Within a learned potential, on slabs that it relaxed and DFT didn't, Li5Ru4O12 (space group P2/m, no. 10) is found to have a mean surface energy γ of the equilibrium morphology (slabs relaxed by ML force field, not by DFT) of 0.76 J/m^2, a relative area of the predominant {hkl} family on the equilibrium crystal shape (ECS), from MLIP-optimized slabs without DFT reoptimization of 38 %, a Wulff shape flatness (MLIP-relaxed slabs, no DFT relaxation) of 1.84, a Wulff shape elongation (MLIP-relaxed slabs, no DFT relaxation) of 1.13 and a sphericity Ψ of the Wulff construction from slabs optimized with a machine-learned interatomic potential and not with DFT of 0.86.

Zr5Ga3 (space group P63/mcm) was studied in r²SCAN, where its net magnetic moment μ equals 0.15 μB/atom.

The (0 1 0) surface of CaPdPb2 (space group Cmcm, no. 63) (slab: large) was studied in r²SCAN, where its adsorption energy E_ads of H at the r2SCAN level equals 0.07 eV, its energy of adsorption of CO (r²SCAN meta-GGA) equals -0.66 eV and its r²SCAN adsorption energy difference ΔE_H − ΔE_CO equals 0.73 eV.

The (3 1 -1) surface of Ba2Cu2HfS5 (space group C2/m, no. 12) was studied in r²SCAN, where its surface energy σ equals 0.36 J/m^2.

Within r²SCAN, PrErO3 (space group Pnma) is found to have an energy gain upon hole self-trapping of 0.54 eV and a single-particle level of the hole polaron measured from the VBM of 1.97 eV.

Within r²SCAN+rVV10, CuGaSiTe4 (space group I-4, no. 82) is found to have an E_form of -0.22 eV atom⁻¹.

The (1 0 1) surface of Fe3NiAl4 (space group P4/mmm, no. 123) was studied in r²SCAN, where its work function Φ equals 4.34 eV.

Zr3CdC2Te (space group P3m1, no. 156) was studied in r²SCAN, where its calculated VBM–CBM gap equals 0.00 eV.

Within r²SCAN, MnAuHg (space group P4mm) is found to have an E_form of -0.13 eV atom⁻¹.

Rb4MgO3 (space group P-1, no. 2) was studied in r²SCAN+rVV10, where its E_form equals -1.58 eV atom⁻¹.

Ge2VO6 (space group P42/mnm, no. 136) was studied in r²SCAN+U, where its oxygen evolution overpotential η equals 0.84 V, its Gibbs free energy change for converting adsorbed OH to adsorbed O equals 1.20 eV, its OH adsorption free energy equals 0.25 eV and its unsigned offset of the step free energy ΔG(OH → O) from 1.6 eV equals 0.40 eV.

LaSbSiO6 (space group P312, no. 149) was studied in evGW0, where its calculated VBM–CBM gap equals 7.18 eV.